Calculated properties

| compound | symmetry | system | theory | remark | result |
|---|---|---|---|---|---|
| clean (110) surface of GaAs | - | reaction AsH2C(CH3)3(g) → AsHC(CH3)3* + H* (dissociative adsorption; AsHC(CH3)3 goes to the Ga atom and H to the As atom) at two top atoms that face each other across a trough (bare Ga and bare As), 1.35 nm² cell | transition-state theory on ωB97M-V//r2SCAN+rVV10 | r2SCAN+rVV10 missed its lab check on barriers | log10(k/s⁻¹) from the adsorbed state at 400 °C 6.6; log10(k/s⁻¹) from the adsorbed state at 550 °C 7.7; log10(k/s⁻¹) from the adsorbed state at 700 °C 8.5 |
| (100)-oriented HfF4 surface | - | ligand transfer F* + SiCl4 → Cl* + SiFCl3, which hands Cl to a top Hf atom (originally bonded to 6 F; already with 1 Cl in place of as many F), 1.52 nm² cell | r2SCAN+rVV10 | - | length of the newly formed Cl-Hf bond in the product 2.62 Å |
| B-site-doped BAs (F-43m) with 5.7×10²⁰ Mg atoms per cm³ (1.56% of that sublattice) | - | periodic array of neutral dopants, at the undoped r2SCAN lattice, no spin-orbit coupling | LAK on r2SCAN geometries | the same calculation in HSE06 missed its lab check | optical effective mass of the undoped host at the same hole concentration in the rigid-band approximation 0.338 m_e; unscreened ħω_p (undoped host, rigid bands, same hole concentration) 1.53 eV |
| Ti | P6_3/mmc, #194 | S at a vacancy trap site, S next to 10 Ti | PBEsol on rescaled r2SCAN geometries | not checked against measurements | interstitial S–vacancy binding energy without zero-point correction (positive = attractive) 1.68 eV; S–vacancy binding energy (relative to interstitial S, positive for attraction, with r2SCAN ZPE correction) 1.71 eV |
| amorphous Ga-Zn oxide (Ga:Zn = 5:1) | - | O atom (neighbours Ga at 1.85 Å (which has 5 O), Ga at 1.87 Å (4 O), Ga at 2.02 Å (5 O); 1.45 Å from the defect) at an O vacancy (charge +2; the missing O was bonded to 3 Ga; nearest metals Ga at 1.8 Å, Ga at 2.0 Å, Ga at 2.4 Å, Ga at 3.2 Å and Ga at 3.2 Å) | LAK with a full core hole on r2SCAN geometries | such values missed their lab check; a learned potential made the glass | O K-edge absorption onset shift relative to the same atom without the defect -0.14 eV; shift of the intensity-weighted mean energy of the O K-edge absorption vs. the same atom with the defect absent 0.09 eV |
| polar orthorhombic (Pca21) ZrO2 with La on 3.12% of the cation sites and V on 3.12% of the cation sites | - | stress-free, one quasi-random Zr30LaVO64 cell, lowest unconstrained path found for polarization reversal in 32 formula units | r2SCAN meta-GGA | not checked against measurements | switching barrier Eb 12.9 meV per formula unit |
| α-cristobalite SiO2(101) at a hydroxyl coverage of 4.9 nm⁻² (one OH per silanol Si) | - | reaction O-Sn(NMe2)3* + H2 → O-SnH(NMe2)2* + HNMe2 (co-reactant's ligand exchange; following O-H* + Sn(NMe2)4 → O-Sn(NMe2)3* + HNMe2; the grafted Sn is bonded to one O of the surface), 1.63 nm² cell | HSE06-D3(BJ)//r2SCAN+rVV10 | not checked against measurements | reactant adsorption energy (negative if bound) -0.11 eV; overall reaction energy ΔE (isolated reactants → isolated products) -0.10 eV; reaction energy from isolated reactants to adsorbed products (before desorption) -0.60 eV; ΔE_des (gaseous product) 0.49 eV |
| a Ge dangling bond (backed by three Ge) near the interface of Al2O3 on Ge(001) | - | 0.6 Å into the Ge from interface 2, the lower (001) face of Ge against Al2O3, total charge 0, reaction: among the atoms of Ge• + HCl, a step that breaks O-Al, Al-Cl, O-H and Al-Cl and forms Ge-Cl, Ge-H and Al-O | r2SCAN meta-GGA | one path at one site in one model; a more direct path may be much lower; more than one step, with one saddle converged; only H's modes are counted; not checked against measurements | ZPE correction to the forward barrier (H) -0.186 eV; zero-point energy of the transition state minus that of the reactant state, with deuterium -0.131 eV; zero-point correction to the reverse barrier with hydrogen -0.086 eV; ZPE correction to the reverse activation energy (D) -0.061 eV; zero-point energy of the products minus that of the reactants, with hydrogen -0.100 eV; ΔZPE of reaction for D -0.071 eV |
| Nb | Im-3m, #229 | tungsten replacing niobium at the pure screw (1/2)⟨111⟩ dislocation, Burgers vector 1/2⟨111⟩, line along ⟨111⟩, one defect per 8.5 Å of line | RPBE on PBEsol geometries | the same calculation in r2SCAN missed its lab check in other metals; only the best place tried, as it's hardly bound or is repelled | dislocation binding energy Eb (Eb > 0 means attraction) -0.01 eV |
| Ni | Fm-3m | open step along [11-2] on the (111) surface, unreconstructed, one layer high | RPBE on rescaled PBEsol geometries | the same calculation in r2SCAN+rVV10 missed its lab check | step energy ratio β/β_B (per unit length, B = close-packed step with a triangular microfacet) 1.21; formation energy per unit step length extrapolated to the non-interacting step limit from terrace widths between 4.9 and 12.2 Å 156.8 meV/Å |
| amorphous In-Zn oxide (In:Zn = 2:1) | - | O atom (bonded to 2 In and 2 Zn; 3.18 Å from the defect) at an O vacancy holding two H (charge +2; as one H on metal and a hydroxyl; the missing O was bonded to 2 In and 2 Zn; nearest metals Zn at 2.2 Å, In at 2.2 Å, Zn at 2.3 Å, In at 2.6 Å and In at 2.9 Å) | r2SCAN meta-GGA | not checked against measurements; a learned potential made the glass; includes a lasting rearrangement of the glass; without the cell's charged background, about 0.2 eV higher per unit of positive charge; with the core hole its sign may differ | initial-state O 1s core-level shift (CLS) from the mean O binding energy in the defect-free film -0.09 eV; change in the atom's initial-state O 1s binding energy on introducing the defect -0.01 eV |
| Ta self-diffusion along the Σ3 (112)[1-10] symmetric tilt grain boundary in bcc Ta | - | - | r2SCAN meta-GGA | this method missed its lab check | formation energy of a Ta vacancy, E_f^vac 2.75 eV; Ta self-interstitial formation energy 3.83 eV |